DFT results

Q: What does HSE06 (relaxed in HSE06) + transition-state theory with r2SCAN prefactors give for O-site vacancy in amorphous quaternary In–Ga–Zn–O, In:Ga:Zn = 2:1:1 (N = 171 atoms, sample 3) (remark: a learned potential made the glass; not checked against measurements; the highest saddle's energy is only estimated)?
A: The activation energy of diffusion for the defect in the +2 charge state, 100–400 °C is 1.30 eV and the log10 of the Arrhenius prefactor of the diffusivity in cm²/s for charge +2 between 100 and 400 °C is -0.2.

Task: estimate the transition-state theory on RPBE//r2SCAN+rVV10 result for the reaction SbH3(g) → SbH2* + H* (dissociative adsorption) at two bonded surface atoms (bare Ge and bare Ge) on H-terminated Ge(110) except at the reaction site (1.36 nm² surface cell) (remark: r2SCAN+rVV10 missed its lab check on barriers).
Answer: log₁₀ of the rate of crossing the barrier from the gas, per free site, in s⁻¹, at p = 1 Torr and T = 300 °C -3.4, log₁₀ of the rate of crossing the barrier from the gas, per free site, in s⁻¹, at p = 1 Torr and T = 400 °C -2.5 and log₁₀ of the rate of crossing the barrier from the gas, per free site, in s⁻¹, at p = 1 Torr and T = 500 °C -1.9

Task: estimate the r2SCAN+rVV10 result for a Pbcn ZrO2 (111) slab in vacuum (4 cation layers) (clean slab, indexed to a 5.0 × 5.6 × 5.2 Å bulk cell) (remark: the same calculation in HSE06 missed its lab check; the Pbcn crystal isn't quite a minimum; it may have no barrier to the lower form; only metastable; the k-mesh can miss a band edge).
Answer: ionisation potential from the bulk valence band maximum averaged over the two faces 7.53 eV

Q: What does rev-vdW-DF2 give for CH3CH2O adsorbed on Rh(111) (remark: this method missed its lab check)?
A: The formation energy relative to CH4(g), H2O(g) and H2(g) is 1.19 eV.

Task: estimate the r2SCAN meta-GGA result for an O atom (neighbours Ga at 1.83 Å (which has 4 O), Ga at 1.87 Å (4 O), Zn at 1.97 Å (4 O); 2.55 Å from the defect) at an O vacancy holding one H (charge +1; as H on metal; the missing O was bonded to 3 Ga and 1 Zn; nearest metals Ga at 1.8 Å, Ga at 2.2 Å, Ga at 2.3 Å, Zn at 2.3 Å and Ga at 2.9 Å) in amorphous In-Ga-Zn oxide (In:Ga:Zn = 1:3:2) (remark: such values missed their lab check; a learned potential made the glass).
Answer: ¹⁷O C_Q 5.18 MHz and electric-field-gradient (EFG) asymmetry η 0.27

Q: What does PBEsol ΔSCF on r2SCAN+rVV10 geometries give for a C atom (bonded to H and 2 C, and to Ir of the surface; C-C 1.42 to 1.49 Å, C-surface Ir 2.23 Å) of intact adsorbed pyrrole on Ir(111)-(2×2)-O (θ = 1/4, fcc sites) (coverage 0.98 × 10¹⁴ cm⁻²) (remark: its lab check passed, but had no case like this; a bond of the surface opens)?
A: The C 1s binding energy (referenced to the Fermi level, calibrated to one measured line) is 284.36 eV.

Task: estimate the PW6B95-D3(BJ)//ωB97X-D3(BJ) result for the reactant complex of the gas-phase ligand exchange MoOF4 + Al(CH3)3 → MoO(CH3)F3 + Al(CH3)2F (singlet) (remark: not checked against measurements).
Answer: enthalpy relative to the separated reactants at 298 K -26.8 kJ mol⁻¹

Q: What does rev-vdW-DF2//r2SCAN+rVV10 give for the reaction SiH2Cl* → SiH2* + Cl* (decomposition of an adsorbed fragment; the group's Cl moves to a surface Ge atom that is three or more bonds from its site, and its Si atom bonds to a surface Ge atom that is two bonds from its site) at the two atoms of one dimer (Ge-SiH2Cl and Ge-Cl) on otherwise bare Si(001)-2×1 with a single-atomic-layer Ge termination (2.36 nm² surface cell) (remark: not checked against measurements; a state with two lone dangling bonds may have a lower, spin-polarized form)?
A: The reaction energy (negative = exothermic) is 0.62 eV.

Task: estimate the ωB97X-D3(BJ) result for gaseous SnOCl (name: chlorooxotin).
Answer: Hirshfeld charge q(Sn) 0.51 e, Hirshfeld charge q(O) -0.27 e, Hirshfeld charge q(Cl) -0.23 e, Hirshfeld atomic spin population of tin 0.02, Hirshfeld atomic spin population of oxygen 0.94 and Hirshfeld atomic spin population of chlorine 0.04

Task: estimate the RPBE//rev-vdW-DF2 result for AlF adsorbed on RhAl(110) exposing both Al and Rh atoms (remark: the same calculation in rev-vdW-DF2 missed its lab check).
Answer: adsorption energy E_ads (negative = bound) -2.60 eV and E_f [reference phases: Al(s), HF(g), H2(g)] -2.54 eV

Task: estimate the harmonic transition-state theory on rev-vdW-DF2 result for H loss from cyclo[CCCHCHCHCH]* to the surface, giving cyclo[CCCCHCHCH]* + H*, on Mo(321) (remark: this method missed its lab check on barriers).
Answer: log10 kf(200 °C) in s⁻¹ 5.4, log10 kf(300 °C) in s⁻¹ 6.7, log10 kf(400 °C) in s⁻¹ 7.7 and log10 of the backward rate constant in site⁻¹ s⁻¹ at 300 °C and unit coverages 4.9

Q: What does HSE06 on r2SCAN geometries give for a Zn atom (bonded to 5 O; to 4 O without the defect; 2.72 Å from the defect) at interstitial H (charge +1; as a hydroxyl; nearest metals Ga at 2.5 Å, In at 2.5 Å, In at 2.5 Å, Zn at 2.7 Å and In at 3.3 Å) in amorphous 4:1:1 indium-gallium-zinc oxide (remark: such values missed their lab check; a learned potential made the glass; the sign means little, as η is near 1)?
A: The ⁶⁷Zn NQCC (C_Q) is 25.2 MHz.

Q: What does r2SCAN + spin-orbit coupling give for intermetallic Os3Sn7 [Im-3m] (r2SCAN-relaxed structure)?
A: The G/A (ballistic) across (001) is 0.201 ×10¹⁵ S/m², the G/A (ballistic) across (110) is 0.201 ×10¹⁵ S/m² and the G/A (ballistic) across (111) is 0.205 ×10¹⁵ S/m².

Task: estimate the HSE06 hybrid DFT result for Cu on In's site in bixbyite In2O3 [Ia-3] (charge 0, spin 1, on the In site with 6 O at a mean 2.18 Å, about S6 symmetry, nucleus: In with 6 O at 2.14 to 2.23 Å, 6.36 Å from the atom with the most spin, mean of 6 alike).
Answer: Voronoi atomic spin population ρ 0.000 electrons

Task: estimate the ωB97M-V//ωB97X-D3(BJ) result for the gas-phase dissociation RuCpEt(CO) → RuCpEt + CO (remark: not checked against measurements; far from the other functionals).
Answer: D_0 2.06 eV

Task: estimate the r2SCAN + Boltzmann transport result for the (110) surface of CsCl-type RhAl covered by a thin melt-quenched ruthenium film (film areal density 32×10¹⁴ cm⁻², averaged over 2 structural models, A = 100 Å²) (remark: this method missed its lab check on pure metals; a learned potential made the layer; so thin a layer can crystallize, which makes the result depend on the cell; a wider cell would probably scatter more).
Answer: 1 - p (0 for a specular surface) 0.303, (ρ_film − ρ0)·t/2 for a thick film with two identical surfaces, averaged over current directions 8.57 μΩ cm nm, thickness-normalised excess resistivity Δρ·d for one surface of a thick film, current in the [001] direction 7.11 μΩ cm nm and thickness-normalised excess resistivity Δρ·d for one surface of a thick film, current in the [1-10] direction 10.18 μΩ cm nm

Task: estimate the harmonic transition-state theory on r2SCAN+rVV10//rev-vdW-DF2 result for the dissociation of RuO(acac)* into Ru(acac)* and O* on Ru(10-15) (acac: acetylacetonate) (remark: the same calculation in rev-vdW-DF2 missed its lab check on barriers).
Answer: log10 kf(200 °C) in s⁻¹ 5.8, log10 kf(300 °C) in s⁻¹ 7.1, log10 kf(400 °C) in s⁻¹ 8.0 and log10 of the backward rate constant in site⁻¹ s⁻¹ at 300 °C and unit coverages 3.3

Q: What does harmonic transition-state theory on RPBE//rev-vdW-DF2 give for the surface reaction AlH(CH3)2Br* → Al(CH3)2Br* + H* on the Al-terminated γ-TiAl(110) surface (remark: the saddle has no imaginary mode on a rigid slab)?
A: The log10 of the backward rate constant in site⁻¹ s⁻¹ at 300 °C and unit coverages is 6.8.

Q: What does rev-vdW-DF2 on r2SCAN+rVV10 geometries give for the reaction Si-Si + H2O → Si-OH + H-Si of one molecule with one Si-Si bond in SiN:H (Si-rich, amorphous, H content 13 at.%, model Si52N56H16) (one typical site, d(Si–Si) = 2.5 Å, attacked Si bound to 3 N + 1 Si, leaving Si to 3 N + 1 Si, ∠(attacked–leaving–neighbor) = 81°, 109°, 133°) (remark: not checked against measurements; the glass is a bond-switching model)?
A: The pre-reaction complex (PRC) formation energy from the free gas molecule and the empty glass host is -0.68 eV.

Task: estimate the PBEsol + defect scattering theory result for off-center Ni_Sc in scandium trialuminide [Pm-3m] (remark: not checked against measurements).
Answer: dρ_0/dc (c → 0) 19.8 μΩ cm per at.%

Q: What does r2SCAN+rVV10 give for Zr(NEtMe)4 adsorbed on α-quartz SiO2(0001) with 9.7 geminal silanols per nm² (coverage 0.70 per nm², intact) (remark: at best metastable, as a reacted form is lower in r2SCAN+rVV10)?
A: The closest nonbonded contact between adsorbate Zr and surface O is 3.48 angstrom, the largest Δr(Zr–N) upon adsorption is -0.023 angstrom and the largest Δr(C–H) upon adsorption is 0.010 angstrom.

Task: estimate the LAK with a full core hole on r2SCAN geometries result for an O atom (neighbours Ga at 1.83 Å (which has 4 O), In at 2.19 Å (6 O), In at 2.24 Å (6 O), Zn at 2.33 Å (5 O)) in amorphous 4:2:3 indium-gallium-zinc oxide (defect-free quenched configuration #3, spectral broadening 1 eV, measured ZnO peak used as the energy calibration standard) (remark: such values missed their lab check; a learned potential made the glass).
Answer: O K-edge absorption onset at a cross section of 0.25 Mb 532.13 eV, center of gravity of the O K-edge absorption from 528 to 548 eV 538.14 eV, energy of the 1st of 2 peaks in the oxygen K-edge X-ray absorption spectrum 534.2 eV and O K-edge XAS peak position (peak 2 of 2) 536.9 eV

Task: estimate the r2SCAN+rVV10 result for an m-HfO2 (011) slab in vacuum (P21/c, 8 cation layers) (37 Å² surface cell with 1 O chemisorbed on each side of the slab in a peroxide configuration) (remark: not checked against measurements).
Answer: ECoN in cation layer 1 from the surface (mean of both sides) 5.5, ECoN in cation layer 2 from the surface (mean of both sides) 6.4, ECoN in cation layer 3 from the surface (mean of both sides) 6.8 and ECoN in cation layer 4 from the surface (mean of both sides) 6.8

Q: What does r2SCAN meta-GGA give for the Ge_Si–Va_Si complex in beta-silicon nitride [P63/m] (minimum-energy configuration at every charge state) (remark: not checked against measurements)?
A: The (−1/−2) thermodynamic transition level above the valence band edge is 1.09 eV, the ∂(ε(-1/-2) − E_VBM)/∂P is 2 meV/GPa and the pressure coefficient of the depth of the (-1/-2) charge transition level below the conduction band edge is 13 meV/GPa.